First-principles data

crystal & system & theory & remark & transition-state energy referenced to the vapor-phase reactant [eV] \\
\hline
reaction Ru(EtCp)(dmpd)* → Ru(CH3C(CH)CHC(CH2)CH3)(EtCp)* + H* on Ru(0001) precovered with 1.3 dmpd per nm² & 1.59 nm² cell, dmpd: 2,4-dimethylpentadienyl & r²SCAN+rVV10//rev-vdW-DF2 & the same calculation in rev-vdW-DF2 missed its lab check on clean surfaces' barriers; any barrier to entering the layer is left out & -0.90 \\
*MoCl5 → *MoCl4 + *Cl on Mo(110) predosed with chlorine to 8.0 atoms nm⁻² & 1.12 nm² cell & rev-vdW-DF2 & this method missed its lab check on clean surfaces' barriers; the barrier may be too high, as the path starts above the reactants' lowest state; the layer rearranges into a higher form than its reference, and a lower one may exist; the barrier may be too low, as DFT didn't follow the whole path; any barrier to entering the layer is left out & -0.57 \\